Computed values

We ran DFT (r2SCAN) on Ga substituting for Ge in SrPt4Ge12 [Im-3] (1 in 24) and found that its substitution energy is 0.01 eV.